First-principles data

- aluminum nitride (AlN), S-on-N substitution neighboring a S-on-N substitution, charge -1, spin 1/2, about Cs symmetry, nucleus: Al with 3 N at 1.89 to 1.90 Å and 1 S at 2.25 Å, with the most spin: DD-PBE0 on HSE06 geometries (remark: the isotropic part lacks core polarization) ²⁷Al isotropic hyperfine coupling constant 295 MHz, ²⁷Al anisotropic hyperfine constant b (A∥ = a + 2b) 30.7 MHz
- alpha-Al₂O₃, Tc-on-Al substitution, charge +2, spin 1, about C1 symmetry, nucleus: Al with 6 O at 1.84 to 1.96 Å, 3.32 Å from the atom with the most spin: PBEsol on HSE06 geometries (remark: the isotropic part lacks core polarization) ²⁷Al isotropic hyperfine coupling constant 8.76 MHz, ²⁷Al anisotropic hyperfine constant b (A∥ = a + 2b) 1.17 MHz